isolated silver adatom on the (110) surface of molybdenum subjected to 3% tensile biaxial strain by r2SCAN+rVV10 → distance to the nearest Mo atom (at the easiest hop's saddle) 2.70 Å, height above the clean surface's outermost atom (at the easiest hop's saddle) 2.24 Å, Bader charge (at the easiest hop's saddle) -0.25 e, magnitude of its Hirshfeld spin moment (at the easiest hop's saddle) 0.00 μB